First-principles data

According to mBEEF, ordered Al0.5Ga0.5O (Imm2) (remark: doubtful: it includes the strain energy of another functional's geometry) has a mixing enthalpy with respect to Immm GaO and Immm AlO of -60.03 meV/atom.